{"compound": "SiH4 adsorbed on silanol-terminated α-quartz SiO2(0001), 9.7 geminal Si–OH nm⁻²", "system": "coverage 0.70 × 10¹⁴ cm⁻², molecular state", "method": "HSE06-D3//r2SCAN+rVV10", "remark": "the same calculation in r2SCAN+rVV10 missed its lab check", "E_ads (negative for stable adsorption) [eV]": -0.22}
{"compound": "gas-phase bond fission of ZrFCl2 yielding ZrFCl + Cl", "method": "PBE0-D3(BJ)//ωB97X-D3(BJ)", "remark": "not checked against measurements", "bond dissociation energy at 0 K [eV]": 5.29}
{"compound": "adsorbate-free Ru(0001)", "system": "O atom (bonded to Mo, and to Ru of the surface; one of 2 alike) of intact adsorbed MoO2Cl2, surface coverage 0.99 nm⁻²", "method": "r2SCAN ΔSCF on r2SCAN+rVV10 geometries", "remark": "its lab check passed, but had no case like this; partly dissociated, with a bond stretched by over 18%; at best metastable, as a reacted form is lower", "oxygen 1s electron binding energy below the Fermi level after calibration against a single experimental peak [eV]": 529.79}
{"compound": "amorphous InGaZnO4 (cooled at 270 K/ps)", "system": "O atom (bonded to 3 In and 1 Zn at 2.10 to 2.28 Å), defect-free, quenched sample 2", "method": "LAK on r2SCAN geometries", "remark": "such values missed their lab check; a learned potential made the glass", "¹⁷O quadrupolar coupling constant C_Q [MHz]": -3.18}
{"compound": "intralayer W interstitial in freestanding monolayer 2H-WSe2 under 2% biaxial tensile strain", "method": "rev-vdW-DF2", "remark": "the same atoms are lower as another defect; not checked against measurements", "binding energy of the free neutral atom to the sheet (positive if bound) [eV]": 4.36}
{"compound": "amorphous In-Ga-Zn oxide (In:Ga:Zn = 10:1:1)", "system": "O atom (bonded to 3 In at 2.06 to 2.15 Å), defect-free, quenched sample 3", "method": "LAK on r2SCAN geometries", "remark": "such values missed their lab check; a learned potential made the glass", "¹⁷O quadrupolar coupling constant C_Q [MHz]": 4.07}
{"compound": "antiparallel bilayer of H-WTe2 on H-MoTe2 in AbA BaB stacking", "system": "site order bottom to top, uppercase = anion, coherently strained layers", "method": "rev-vdW-DF2", "remark": "not checked against measurements", "valence band edge referenced to the upper vacuum level [eV]": -4.901, "CBM vs. vacuum (top surface) [eV]": -3.955}
{"compound": "NbN", "space_group": "Fm-3m", "system": "in shear on (111) along [11-2], other stresses relaxed", "method": "r2SCAN meta-GGA", "remark": "in r2SCAN the structure is unstable, or nearly so, even before it's strained", "change in volume when sheared to 1.4% strain [%]": 0.0, "change in volume when sheared to 3.5% strain [%]": 0.0, "change in volume when sheared to 7% strain [%]": 0.2, "change in volume when sheared to 8.8% strain [%]": 0.3, "change in volume when sheared to 9.4% strain [%]": 0.3, "change in volume when sheared to 10.5% strain [%]": 0.4}
{"compound": "alpha-WSi2", "method": "RPBE//rev-vdW-DF2", "remark": "not checked against measurements", "harmonic-level free energy change on formation from the elements at 200 °C [eV atom⁻¹]": -0.299, "harmonic-level free energy change on formation from the elements at 300 °C [eV atom⁻¹]": -0.298, "harmonic-level free energy change on formation from the elements at 400 °C [eV atom⁻¹]": -0.296}
{"compound": "hexagonal Pd2As", "space_group": "#189", "system": "geometry optimized at the r²SCAN level", "method": "r2SCAN + Boltzmann transport with a constant mean free path", "remark": "this method missed its lab check; the bands' parts of the mean Hall coefficient nearly cancel, so unequal scattering could change even its sign", "normal Hall coefficient at 295 K (low field along a, negative for n-type conduction) [×10⁻¹⁰ m³/C]": 0.139, "low-field ordinary Hall coefficient R_H at 295 K for B ∥ c [×10⁻¹⁰ m³/C]": 0.367, "direction-averaged initial slope dρ_H/dB of the ordinary Hall resistivity at 295 K (negative if electron-like) [×10⁻¹⁰ m³/C]": 0.215}
{"compound": "amorphous HfO2 with 6.7 OH per nm²", "system": "reaction [C5H7O2]* + Hf(NEtMe)4 → NEtMe* + [C5H7O2]Hf(NEtMe)3* (Hf(NEtMe)4 = tetrakis(ethylmethylamido)hafnium) at a full inhibitor layer of acetylacetone (enol) (bound by Hacac + OH* → C5H7O2* + H2O; 3.3 per nm²), 1.19 nm² cell", "method": "r2SCAN+rVV10", "remark": "an unconfirmed saddle; one patch of a glass that a learned potential made", "shorter forming-or-breaking Hf-O distance at the TS [Å]": 2.13, "longer reacting Hf–O bond distance at the saddle point [Å]": 4.00, "shorter forming-or-breaking N-Hf distance at the TS [Å]": 2.30, "longer reacting N–Hf bond distance at the saddle point [Å]": 3.06}
{"compound": "gas-phase reaction Sb(OtBu)3 → Sb(OH)(OtBu)2 + Me2C=CH2", "method": "CCSD(T)//PBE0-D3(BJ)", "remark": "not checked against measurements", "one-step enthalpy of the transition state relative to the reactants at 298 K [kJ mol⁻¹]": 232.1}
{"compound": "amorphous In-Ga-Zn oxide (In:Ga:Zn = 2:1:1)", "system": "O atom (bonded to 2 In and 1 Ga; 3.32 Å from the defect) at an O vacancy (charge 0; the missing O was bonded to 2 In and 2 Zn; nearest metals Zn at 1.6 Å, Zn at 1.9 Å, In at 2.1 Å, In at 2.5 Å and Ga at 3.4 Å)", "method": "r2SCAN meta-GGA", "remark": "not checked against measurements; a learned potential made the glass; with the core hole its sign may differ", "initial-state contribution to the O 1s binding energy shift from the average over O atoms in the defect-free film [eV]": -0.23, "O 1s binding energy shift in the initial-state approximation, relative to the same atom without the defect [eV]": 0.03}
{"compound": "formation of Si(OH)2(NH2)(SiH3) and SiH4 from Si(OH)(NH2)(SiH3)2 and H2O in aqueous solution", "system": "solutes in molecular (undissociated) form, 1 M in pure water, implicit solvation only", "method": "ωB97M-V/SMD//B3LYP-D4", "remark": "checked against only a few measurements", "G(products) − G(reactants) at 25 °C [kJ mol⁻¹]": -121.1, "ΔE_elec of reaction [kJ mol⁻¹]": -107.2}
{"compound": "adsorbate-free W(110)", "system": "surface W atom (bonded to 10 W, and to N of the adsorbate; 0.1 Å above the adsorbate-free surface's top heavy atom; one of 2 alike) beside the adsorbed product of the step SiMe3(NMe2) → SiMe3* + NMe2*, surface coverage 0.88 nm⁻²", "method": "RPBE ΔSCF on r2SCAN+rVV10 geometries", "remark": "its lab check passed, but had no case like this; the product may have lower forms", "tungsten 4f7/2 electron binding energy below the Fermi level after calibration against a single experimental peak [eV]": 31.21, "W 4f7/2 BE shift from the substrate signal [eV]": -0.18}
{"compound": "elementary step CH3C(CH3)O* + * → CH3CCH3* + O* on C54-TiSi2(111) with Si termination", "method": "r2SCAN+rVV10//rev-vdW-DF2", "remark": "not checked against measurements", "energy change of the surface reaction, each species adsorbed on its own [eV]": -0.56}